Calculated properties

* Y2NBr3 (space group #12): GGA-PBEsol formation energy per atom -2.0 eV per atom